DFT results

[DFT (PBEsol)] In3PO7 (space group R3m): energy of formation = -1.82 eV per atom
[DFT (PBEsol)] Ca1 Y3 (space group P4/mmm, #123): energy of formation = 0.07 eV per atom
[r2SCAN meta-GGA] Ca1 Ge2 Pd1 Rh1 (space group I-4m2, #119): energy of formation = -0.77 eV per atom
[DFT (PBEsol)] Al4 Fe1 Ni3 (space group P4/mmm, #123): energy of formation = -0.60 eV per atom